DFT results

At the transition-state theory on optB88-vdW//r²SCAN+rVV10 level, MoCl5 adsorbed on a full inhibitor layer of dichlorodimethylsilane (bound by SiMe2Cl2 + H* → SiC2H6Cl* + HCl; 2.6 per nm²), less one molecule per cell, on a-Si₃N₄ with 4.3 NH₂/nm² and 4.3 NH/nm² (1.16 nm² cell) (remark: not checked against measurements; one patch of a glass that a learned potential made; the slab has a lower form; with estimated vibrations) shows a Arrhenius activation energy of molecular desorption (400 °C) of 1.30 eV, a log10 of the rate constant of molecular desorption in s⁻¹ (250 °C) of 6.6, a log10 of the rate constant of molecular desorption in s⁻¹ (400 °C) of 9.4 and a log10 of the rate constant of molecular desorption in s⁻¹ (550 °C) of 11.1. According to transition-state theory on optB88-vdW//r²SCAN+rVV10, H2O adsorbed on a full inhibitor layer of HCOOH (bound by HCOOH + OH* → CHO2* + H2O; 4.1 per nm²) on amorphous SiO₂ film surface with an areal OH density of 4.1/nm² (1.45 nm² cell) (remark: r2SCAN+rVV10 missed its lab check on layers' densities and losses; one patch of a glass that a learned potential made; the reference surface relaxed to a lower form; the slab has a lower form) has a Arrhenius activation energy of molecular desorption (250 °C) of 0.46 eV, a log10 of the rate constant of molecular desorption in s⁻¹ (150 °C) of 9.4, a log10 of the rate constant of molecular desorption in s⁻¹ (250 °C) of 10.5, a log10 of the rate constant of molecular desorption in s⁻¹ (350 °C) of 11.2 and a log10 of the rate constant of molecular desorption in s⁻¹ (450 °C) of 11.7. At the transition-state theory on r²SCAN+rVV10 level, MoF6 adsorbed on a full inhibitor layer of acetylacetone (enol) (bound by Hacac → C5H7O2* + ½ H2; 2.7 per nm²), less one molecule per cell, on pristine W(110) (1.48 nm² cell) (remark: not checked against measurements; with estimated vibrations) shows a Arrhenius activation energy of molecular desorption (400 °C) of 3.85 eV, a log10 of the prefactor of molecular desorption in s⁻¹ (400 °C) of 16.6, a log10 of the rate constant of molecular desorption in s⁻¹ (250 °C) of -20.5, a log10 of the rate constant of molecular desorption in s⁻¹ (400 °C) of -12.2 and a log10 of the rate constant of molecular desorption in s⁻¹ (550 °C) of -7.0. According to transition-state theory on ωB97M-V//r²SCAN+rVV10, pinacolborane adsorbed on amorphous Al₂O₃ film surface with an areal OH density of 7.2/nm² (1.11 nm² cell) (remark: not checked against measurements; includes a surface proton's move; one patch of a glass that a learned potential made; the slab has a lower form) has a Arrhenius activation energy of molecular desorption (250 °C) of 1.27 eV, a log10 of the rate constant of molecular desorption in s⁻¹ (150 °C) of 3.3, a log10 of the rate constant of molecular desorption in s⁻¹ (250 °C) of 6.2, a log10 of the rate constant of molecular desorption in s⁻¹ (350 °C) of 8.2 and a log10 of the rate constant of molecular desorption in s⁻¹ (450 °C) of 9.6. At the transition-state theory on HSE06-D3(BJ)//r²SCAN+rVV10 level, acetylacetone (enol) adsorbed on amorphous WO₃ with 4.1 OH/nm² (model of the native oxide on W) (1.46 nm² cell) (remark: not checked against measurements; one patch of a glass that a learned potential made) shows a Arrhenius activation energy of molecular desorption (250 °C) of 0.93 eV, a log10 of the rate constant of molecular desorption in s⁻¹ (150 °C) of 7.6, a log10 of the rate constant of molecular desorption in s⁻¹ (250 °C) of 9.8, a log10 of the rate constant of molecular desorption in s⁻¹ (350 °C) of 11.2 and a log10 of the rate constant of molecular desorption in s⁻¹ (450 °C) of 12.2. At the transition-state theory on optB88-vdW//r²SCAN+rVV10 level, HfCl4 adsorbed on a full inhibitor layer of bis(dimethylamino)dimethylsilane (bound by SiMe2(NMe2)2 + H* → SiC4H12N* + C2H7N; 2.0 per nm²), less one molecule per cell, on amorphous TiO₂ film surface with an areal OH density of 4.1/nm² (1.46 nm² cell) (remark: not checked against measurements; one patch of a glass that a learned potential made; with estimated vibrations) shows a Arrhenius activation energy of molecular desorption (250 °C) of 1.81 eV, a log10 of the rate constant of molecular desorption in s⁻¹ (150 °C) of -3.7, a log10 of the rate constant of molecular desorption in s⁻¹ (250 °C) of 0.4 and a log10 of the rate constant of molecular desorption in s⁻¹ (350 °C) of 3.2. According to transition-state theory on rev-vdW-DF2//r²SCAN+rVV10, tricarbonyl(trimethylenemethane)ruthenium adsorbed on a full inhibitor layer of HCOOH (bound by HCOOH → CHO2* + ½ H2; 5.6 per nm²), less one molecule per cell, on bare TiN(100) (1.78 nm² cell) (remark: not checked against measurements; with estimated vibrations) has a Arrhenius activation energy of molecular desorption (250 °C) of 0.85 eV, a log10 of the rate constant of molecular desorption in s⁻¹ (150 °C) of 9.2, a log10 of the rate constant of molecular desorption in s⁻¹ (250 °C) of 11.2 and a log10 of the rate constant of molecular desorption in s⁻¹ (350 °C) of 12.5. At the transition-state theory on r²SCAN+rVV10 level, RuO4 adsorbed on amorphous Ta₂O₅ film surface with an areal OH density of 4.7/nm² (1.27 nm² cell) (remark: not checked against measurements; one patch of a glass that a learned potential made; the slab has a lower form) shows a Arrhenius activation energy of molecular desorption (250 °C) of 0.65 eV, a log10 of the prefactor of molecular desorption in s⁻¹ (250 °C) of 15.7, a log10 of the rate constant of molecular desorption in s⁻¹ (150 °C) of 8.0, a log10 of the rate constant of molecular desorption in s⁻¹ (250 °C) of 9.5, a log10 of the rate constant of molecular desorption in s⁻¹ (350 °C) of 10.4 and a log10 of the rate constant of molecular desorption in s⁻¹ (450 °C) of 11.1. At the transition-state theory on optB88-vdW//r²SCAN+rVV10 level, (cyclopentadienyl)tris(dimethylamido)hafnium adsorbed on a full inhibitor layer of (dimethylamino)trimethylsilane (bound by SiMe3(NMe2) → SiC5H14N* + ½ H2; 1.9 per nm²), less one molecule per cell, on pristine Ru(0001) (1.57 nm² cell) (remark: not checked against measurements; with estimated vibrations) shows a Arrhenius activation energy of molecular desorption (250 °C) of 1.97 eV, a log10 of the rate constant of molecular desorption in s⁻¹ (150 °C) of 0.4, a log10 of the rate constant of molecular desorption in s⁻¹ (250 °C) of 4.9 and a log10 of the rate constant of molecular desorption in s⁻¹ (350 °C) of 7.9. According to transition-state theory on r²SCAN+rVV10, dimethylbis(methylcyclopentadienyl)hafnium adsorbed on a full inhibitor layer of (dimethylamino)trimethylsilane (bound by SiMe3(NMe2) + H* → SiC3H9* + C2H7N; 2.5 per nm²) on amorphous HfO2 with 6.7 OH per nm² (1.19 nm² cell) (remark: not checked against measurements; one patch of a glass that a learned potential made; with estimated vibrations) has a Arrhenius activation energy of molecular desorption (250 °C) of 0.63 eV, a log10 of the prefactor of molecular desorption in s⁻¹ (250 °C) of 18.4, a log10 of the rate constant of molecular desorption in s⁻¹ (150 °C) of 10.8 and a log10 of the rate constant of molecular desorption in s⁻¹ (250 °C) of 12.3. According to transition-state theory on optB88-vdW//r²SCAN+rVV10, bis(tert-butylimido)bis(dimethylamido)molybdenum adsorbed on a full inhibitor layer of 3-hexyne (bound by hexyne → C6H9* + ½ H2; 3.3 per nm²), less one molecule per cell, on pristine Mo(110) (1.54 nm² cell) (remark: not checked against measurements; with estimated vibrations) has a Arrhenius activation energy of molecular desorption (250 °C) of 1.05 eV, a log10 of the rate constant of molecular desorption in s⁻¹ (150 °C) of 7.1, a log10 of the rate constant of molecular desorption in s⁻¹ (250 °C) of 9.6 and a log10 of the rate constant of molecular desorption in s⁻¹ (350 °C) of 11.2.